{"formula": "amorphous InGaZnO₄ quenched at 3 K/ps", "case": "O atom (neighbours Zn at 1.97 Å (which has 4 O), In at 2.23 Å (6 O), In at 2.26 Å (6 O), In at 2.27 Å (6 O)), pristine, quenched model 4, 1 eV broadening, energies calibrated against the measured ZnO peak", "xc": "r2SCAN with a full core hole", "remark": "such values missed their lab check; a learned potential made the glass", "onset of the O K-edge absorption (where the cross-section reaches 0.25 Mb) [eV]": 531.64, "centroid of the O K-edge absorption (over 528 to 548 eV) [eV]": 538.19, "peak energy of the O K-edge absorption (1st of 3 peaks) [eV]": 533.1, "peak energy of the O K-edge absorption (2nd of 3 peaks) [eV]": 537.3, "peak energy of the O K-edge absorption (3rd of 3 peaks) [eV]": 539.3}